tetragonal TmAg₂B₂C (I4/mmm, tetragonal) by SevenNet-l3i5 (machine-learned potential) (remark: without LO-TO splitting) → highest-frequency Γ mode without LO–TO splitting 1631 cm-1
hcp cobalt by PBEsol (remark: without LO-TO splitting) → highest-frequency Γ mode without LO–TO splitting 267 cm-1
rhombohedral Al₂PBr (R3m, rhombohedral), using the Ga₂PBr cell parameters by PBE+D3(BJ) (remark: without LO-TO splitting) → highest-frequency Γ mode without LO–TO splitting 481 cm-1
Ba2TiSnO6 (Fm-3m) by PBEsol (remark: without LO-TO splitting) → highest-frequency Γ mode without LO–TO splitting 751 cm-1